First-principles data

Within r2SCAN+rVV10, Cd3Hg3RbGeAs3S12 (R3) is found to have a bulk modulus B of 26 GPa.

Pt5Te6 (R-3m) was studied in r2SCAN+D4, where its bulk modulus B equals 61 GPa.

IrPSe (P213) was studied in r2SCAN+rVV10, where its bulk modulus B equals 193 GPa.

Y3Sr2N3H4 (I4/mmm) was studied in DFT (r2SCAN), where its bulk modulus B equals 89 GPa.

Within r2SCAN+U, CuLiO2 (R-3m) is found to have a bulk modulus B of 135 GPa.

Within r2SCAN+rVV10, TaKSe2 (P6_3/mmc) is found to have a bulk modulus B of 70 GPa.

Within r2SCAN+rVV10, α-mercury(II) iodide is found to have a bulk modulus B of 15 GPa. In the lab, HgI2 (P42/nmc) shows a bulk modulus of 14.83 GPa (tetragonal, 293 K, isothermal, Hill average of single-crystal elastic constants, ultrasonic pulse).

PdPbBi (I4mm) was studied in DFT (r2SCAN), where its bulk modulus B equals 40 GPa.

Within r2SCAN+U, TiPt2O4 (I4_1/amd) is found to have a bulk modulus B of 112 GPa.

Within r2SCAN+U, KFePt2O6 (P-31m) is found to have a bulk modulus B of 56 GPa.

Within DFT (r2SCAN), Si3N4 (P2/m) is found to have a bulk modulus B of 172 GPa. In the lab, Si3N4 (β, P63/m) shows a bulk modulus of 234 GPa.

ScCo2Cu3O6 (P6_3/mcm) was studied in r2SCAN+U, where its bulk modulus B equals 176 GPa.